Calculated properties

## ordered Mg0.25Zn0.75Se (P-43m), Be on the Zn site (Be_Zn), alloy with an ordered atomic arrangement
DD-RSH-CAM results
nearest-neighbour Be–Se distance, charge state 0: 2.27 angstrom
beryllium displacement from the lattice site in the 0 charge state: 0.00 angstrom